First-principles data

Compound; Space group; Functional; Result
SrGeP; No. 129; r²SCAN+rVV10; energy of formation -0.8 eV/atom
VOBrCl; C2; r²SCAN+U+rVV10; "mean Bader basin volume (V) 8.3 Å³; mean Bader basin volume (O) 13.8 Å³; mean Bader basin volume (Br) 30.8 Å³; mean Bader basin volume (Cl) 27.2 Å³"
La₃CuAg₂; No. 65; r2SCAN meta-GGA; "mean Bader charge (La) 1.27 e; mean Bader charge (Cu) -1.32 e; mean Bader charge (Ag) -1.24 e"
MgHfIn₂; No. 123; r2SCAN meta-GGA; "mean Bader basin volume (Mg) 7.5 Å³; mean Bader basin volume (Hf) 19.0 Å³; mean Bader basin volume (In) 30.5 Å³"
F; Cmce; r²SCAN+rVV10; "hole mass (along a) 8.5 m_e; hole mass (along b) 12 m_e; hole mass (along c) 47 m_e"
Cs₂B₁₂Br₁₂; No. 148; r²SCAN + SOC; r2SCAN gap with the coupling 3.16 eV
KNa₅Br₆; No. 12; r²SCAN+rVV10 shifted to the HSE06 gap; "onset of direct absorption at 1 per μm 5.46 eV; calculated onset above band gap 0.03 eV; onset of direct absorption at 10 per μm 6.20 eV; direct absorption at 589 nm 0.00 per μm; efficiency of an ideal solar cell 0.5 μm thick by direct absorption 0.0 %"
V₆O₅F₁₉; No. 1; r²SCAN+U+rVV10; volume 12 Å³/atom
CsBa(CO₃)₂; No. 15; r2SCAN meta-GGA; energy of formation -1.9 eV/atom
Li₃US₄; No. 13; r2SCAN meta-GGA; net moment 0.0 μB/atom
Y₄SbTeSe₂; No. 10; r²SCAN+rVV10; mean interband ε2 from 800 to 2500 nm 17
KFeP₂O₇; No. 14; r²SCAN+U; distance to the next valence band of its spin 0.07 eV
V3Pd2; I4/mmm; r2SCAN meta-GGA; "plasma frequency 3.37 eV; rms Fermi velocity 2.82 ×10⁵ m/s; resistivity times mean free path 14.0 ×10⁻¹⁶ Ω m²; lowest plasma frequency 2.12 eV; highest plasma frequency 3.85 eV; resistivity times mean free path along best axis 10.9 ×10⁻¹⁶ Ω m²"
C20H14O2S2; C2/c; r²SCAN+rVV10; "energy above hull 196 meV/atom; cohesive energy 5.29 eV/atom; density 1.50 g/cm³"
MgCoRhGa; No. 216; r2SCAN meta-GGA; "mean Bader charge (Mg) 1.59 e; mean Bader charge (Co) -0.38 e; mean Bader charge (Rh) -1.38 e; mean Bader charge (Ga) 0.17 e"
RhIrPt₂; No. 99; r2SCAN meta-GGA; calculated band gap with spin-orbit coupling 0.00 eV